## SrCa<sub>8</sub>Ir<sub>2</sub> in C2/m, monoclinic
r²SCAN results
principal component of the electric field gradient at the iridium site: 4.77 ×10²¹ V/m²
electric field gradient asymmetry η at the iridium nucleus: 0.36

## MgRhF<sub>6</sub> in P312, trigonal
r²SCAN results
root-mean-square displacement of magnesium along the c axis at 298 K: 0.082 Å
rms thermal displacement of Mg atoms normal to the c axis at 298 K: 0.090 Å
root-mean-square displacement of rhodium along the c axis at 298 K: 0.071 Å
rms thermal displacement of Rh atoms normal to the c axis at 298 K: 0.076 Å
root-mean-square displacement of fluorine along the c axis at 298 K: 0.108 Å
rms thermal displacement of F atoms normal to the c axis at 298 K: 0.104 Å